At the detailed balance with unit sticking on r2SCAN+rVV10//rev-vdW-DF2 level, the C(CHCH$_{2}$)CHCHCHCHCH ring adsorbed on Mo(110) (remark: the same calculation in rev-vdW-DF2 missed its lab check on binding energies) shows a log10 k$_{des}$ (s⁻¹) at 200 °C of -28.6, a log10 k$_{des}$ (s⁻¹) at 300 °C of -20.2 and a log10 k$_{des}$ (s⁻¹) at 400 °C of -14.3.